First-principles data

Crystal  Case  Functional  Remark  Result
anatase TiO₂(001) hydroxylated to 4.7 terminal OH per nm²  etch step *Ti + *OH + HF(g) + NH3(g) → *Ti-F + H2O(g) + NH3(g) (HF turning OH into H2O, with NH3 as the proton's relay), cell area 1.28 nm²  RPBE//r2SCAN+rVV10  not checked against measurements  energy change of reaction, separated reactants to products after desorption -0.53 eV; lowest reaction energy found among the sites, separated reactants to separated products -0.53 eV
surface reaction SiF* + H* → HF* + Si* on the Mo(110) surface  -  optB88-vdW//rev-vdW-DF2  not checked against measurements  ΔE_rxn (species adsorbed separately) 1.91 eV
CCHO* + O* → CCO* + OH* on Ru(10-11)  -  optB88-vdW//rev-vdW-DF2  not checked against measurements  ΔE_rxn (species adsorbed separately) 0.22 eV
the reaction CHCHCHCC* → CHCHCH* + C2* on Ni-terminated δ-Ni2Si(100) (axes b < a < c)  -  RPBE//rev-vdW-DF2  not checked against measurements  ΔE_rxn (species adsorbed separately) 0.22 eV
the reaction WOF3* → WOF2* + F* on W(110)  -  r2SCAN+rVV10//rev-vdW-DF2  this method puts whole depositions too far uphill  ΔE_rxn (species adsorbed separately) 0.18 eV
surface reaction CH₂NH(ad) → CH₂(ad) + NH(ad) on Si-terminated TiSi₂(021) (C49 phase, axis order a < c < b)  -  rev-vdW-DF2  not checked against measurements; the surface itself rearranges  ΔE_rxn (species adsorbed separately) -0.79 eV
Si0.5Ge0.5(100)-(2×1), with one H on each dimer atom  reaction Si-H* + SiH2Cl2 → Si-Cl* + SiH3Cl, 1.22 nm² cell  HSE06-D3(BJ)//r2SCAN+rVV10  not checked against measurements; one random arrangement of the alloy  final-state energy with products adsorbed, relative to reactants at infinite separation -0.38 eV; ΔEr for non-interacting reactants going to non-interacting products -0.04 eV; desorption energy of the gaseous by-product 0.34 eV
reaction AlH3* + CuCl* → AlH3Cl* + Cu* on Cu(111)  -  r2SCAN+rVV10//rev-vdW-DF2  this method puts whole depositions too far uphill  ΔE_rxn (species adsorbed separately) -0.31 eV
organosilicate glass (SiCOH) with two methyl groups to three Si (modelled as Si27C18O45H54)  reaction Si-O + CH3OH → Si-OCH3 + H-O of one molecule with one Si-O bond, at one 1.62 Å bond picked as typical, with the attacked Si bonded to 4 O, and the leaving O to 2 Si at an angle of 139° to the bond  r2SCAN on r2SCAN+rVV10 geometries  the same calculation in r2SCAN+rVV10 missed its lab check on reaction energies; the glass is a bond-switching model  energy change on reaction, starting from the free gas and the gas-free glass (negative when favoured) 0.40 eV
amorphous HfO2 with 6.7 OH per nm²  reaction O-H* + Ru(EtCp)2 → O-Ru(EtCp)* + EtCpH (Ru(EtCp)2 = bis(ethylcyclopentadienyl)ruthenium) at a full inhibitor layer of bis(dimethylamino)dimethylsilane (bound by SiMe2(NMe2)2 + H* → SiC4H12N* + C2H7N; 1.7 per nm²), 1.19 nm² cell  HSE06-D3(BJ)//r2SCAN+rVV10  not checked against measurements; a surface atom is drawn up, over an unknown barrier; one patch of a glass that a learned potential made; the separated products may be too high  ΔEr for non-interacting reactants going to non-interacting products 3.36 eV
the reaction Ti(NH2)I4* → Ti(NH2)I3* + I* on N/Ti-terminated TiN(100)  -  optB88-vdW//rev-vdW-DF2  this method puts whole depositions too far uphill  ΔE_rxn (species adsorbed separately) -1.11 eV
surface reaction MoF₂(a) → MoF(a) + F(a) on the Si termination of hexagonal MoSi₂(10-11)  -  rev-vdW-DF2  this method puts whole depositions too far uphill  ΔE_rxn (species adsorbed separately) -0.53 eV
surface reaction MoO(NH)Cl(ads) → MoONCl(ads) + H(ads) on the Mo/N-terminated (001) plane of β-Mo₂N  -  optB88-vdW//rev-vdW-DF2  this method puts whole depositions too far uphill  ΔE_rxn (species adsorbed separately) -0.19 eV
amorphous SiN:H containing 20 at.% hydrogen (modeled as Si₄₄N₆₂H₂₆)  reaction Si-H + CH3OH → Si-OCH3 + H2 of one molecule with one Si-H bond, one typical 1.47 Å bond, first coordination shell of the target Si: 1 × H at 1.47 Å and 3 × N at 1.70, 1.73, 1.78 Å, leaving H 1-fold coordinated by Si  PBE0-D3(BJ) on r2SCAN+rVV10 geometries  the same calculation in r2SCAN+rVV10 missed its lab check on reaction energies; the glass is a bond-switching model  energy of reaction (referenced to the free gas and pristine glass, with the byproduct desorbed to the gas phase, negative when favorable) -0.63 eV
the reaction CHC* → CH* + C* on Al-terminated Al3Ta(110)  -  rev-vdW-DF2  not checked against measurements  ΔE_rxn (species adsorbed separately) 0.74 eV
surface reaction RhCl(CO)_ads → RhCl_ads + CO_ads on Rh(111) with a N precoverage of 6.0 × 10¹⁴ atoms/cm²  A = 1.01 nm²  RPBE//rev-vdW-DF2  this method puts whole depositions too far uphill; the layer has a lower arrangement that the search missed  ΔE_rxn (species adsorbed separately) 0.13 eV